First-principles data

Within DFT-r2SCAN, dissolved Sn in TiC (Fm-3m) (rich limits set by the pure elements or spontaneous vacancies, ignoring other compounds) (remark: this method missed its lab check) is found to have an equilibrium activation energy of diffusion by C vacancies, from its most stable site (Ti-rich) of 3.62 eV and an equilibrium activation energy of diffusion by C vacancies, from its most stable site (C-rich) of 6.02 eV. Within DFT-r2SCAN, solute Bi atoms in hexagonal MoC (P-6m2) (rich limits from the elemental reference phases or the onset of spontaneous vacancy formation, neglecting secondary compound phases) (remark: this method missed its lab check) is found to have an equilibrium activation energy of diffusion by C vacancies, from its most stable site (Mo-rich) of 6.80 eV and an equilibrium activation energy of diffusion by C vacancies, from its most stable site (C-rich) of 8.09 eV.